Calculated properties

We ran PBE+D3(BJ) on magnesium zinc oxide (Mg2ZnO3) in #139 (+0.75% (001) biaxial strain) and found that its volume is 9.6 Å^3/atom.